First-principles data

crystal, system, method, remark, transition level (-/+) below Ec [eV]
amorphous gallium zinc oxide (5:1 Ga:Zn) with one O replaced by Cl, "Ga–O bond distances of 1.84, 1.92 and 1.96 Å at this oxygen site before the defect is introduced", HSE06 (relaxed in HSE06), a learned potential made the glass; not checked against measurements; one site in one model; one of its charges may have a lower form, -0.41